First-principles data

At the ωB97M-V//r2SCAN+rVV10 level, hexafluoroacetylacetone (enol) adsorbed on Si(111), with one Cl on each top Si atom (coverage 0.87 per nm², intact) (remark: not checked against measurements) shows an adsorption energy E_ads (negative = exothermic) of -0.45 eV.